Simulation summary

MACE-MPA-0 (machine-learned potential) gives the V(Ge)^{0} defect (8-fold site) in Ni3PtRu3Ge4 [P3m1, #156] (33-atom cell, chemical potentials of the pure elements) a defect formation enthalpy ΔH_f of 3.08 eV. DFT-LDA gives the InTlF3 (110) surface [C2/m, #12] (film thickness 8.4 Å) an electron affinity (EA) of 3.71 eV. HSE06 hybrid DFT gives Ni substituting for Li in Li2Ba2ZrS5 [C2/m] (1 in 6) (remark: doubtful: it includes the strain energy of another functional's geometry) a ΔE_sub of 1.40 eV. EV93 predicts that GaAl2As2Sb [Imm2] has an orientationally averaged electronic relative permittivity ε_r,∞ of 10.40 and a zero-frequency electronic refractive index (directional average) of 3.224. HSE06 hybrid DFT gives the InPd2Sb (001) surface [P21/c, #14] (film thickness 9.2 Å) (remark: doubtful: it includes the strain energy of another functional's geometry) an E_surf of 1.16 J/m^2. HSE06 hybrid DFT predicts that the Ca(Mg)^{0} defect (site 4 of 5) in ZrMg14Ca [P4/mmm, #123] (32-atom cell, chemical potentials of the pure elements) (remark: doubtful: it includes the strain energy of another functional's geometry) has a defect formation enthalpy ΔH_f of 0.41 eV. DFT (PBEsol) gives the VNiO4 (110) surface [C2/c, #15] (film thickness 4.5 Å) an E_surf of 0.32 J/m^2. r2SCAN meta-GGA gives the V(Si)^{0} defect (site 3 of 5) in SnSi5 [Cmc21, #36] (36-atom cell, Sn-rich growth conditions) (remark: doubtful: a label or description may not fit the structure that was computed) a defect formation enthalpy ΔH_f of 3.44 eV. DFT (PBEsol) predicts that Ti substituting for Ta in TaNb2Ru5 [Pbam] (1 in 4) has a density of states N(E) averaged over approximately E_F ± 0.4 eV of 0.601 states/eV per atom. vdW-DF2 predicts that Fe3Ti2As2 [R3m, #160] has an isotropic shear modulus μ (Hill approximation) of 75.59 GPa, an isotropic Young's modulus in the Voigt–Reuss–Hill (VRH) scheme of 194.4 GPa, a C11 of 259.6 GPa and a C12 of 99.45 GPa. DFT (PBEsol) predicts that Au8Pd3 [C2/m, #12] has a density of states N(E) averaged over approximately E_F ± 0.4 eV of 0.332 states/eV per atom. DFT-LDA gives AlCo2SiGe2 [P-4m2, #115] (remark: doubtful: it includes the strain energy of another functional's geometry) an energy of mixing ΔE_mix (reference states: CoSiGe and CoAlGe, both in space group P4/nmm) of -7.217 meV/atom. r2SCAN meta-GGA predicts that the GaAgSr2 (110) surface [P4/mmm, #123] (film thickness 10.8 Å) has a vacuum work function of 2.65 eV. HSE06 hybrid DFT predicts that the (100) surface of Ca6IrAg5 [Cmmm] (7.6 Å film) (remark: doubtful: it includes the strain energy of another functional's geometry) has an E_surf of 0.59 J/m^2. r²SCAN+SOC predicts that the Y2PTe (11-20) surface [P63/mmc, #194] (film thickness 4.1 Å) (remark: doubtful: it includes the strain energy of another functional's geometry) has an E_surf of 0.95 J/m^2. DFT (PBEsol) gives the Cl(O) defect (site 2 of 2) in LaSi2TaO8 [I-4, #82] (on 1 of 32 sublattice sites) a calculated width of the largest electronic gap close to E_F of 2.850 eV and a calculated occupied-unoccupied gap of 0.174 eV.